DFT results

* W2MoTe2SSe3, two-dimensional (2D) nanosheet: DFT-HSE06 (remark: doubtful: it includes the strain energy of another functional's geometry) mixing energy relative to isostructural W2MoS3Se3 and W2MoTe3Se3 sheets 1.011 meV atom⁻¹
* W2MoTeS2Se3, two-dimensional (2D) nanosheet: DFT-PBE mixing energy relative to isostructural W2MoS3Se3 and W2MoTe3Se3 sheets 1.416 meV atom⁻¹